| Compound | Space group | System | Theory | E_g (HSE06, α = 10%) [eV] |
|---|---|---|---|---|
| CoMn2O6 | P42/mnm | share: 10 | HSE06 with 10% exact exchange | 0.51 |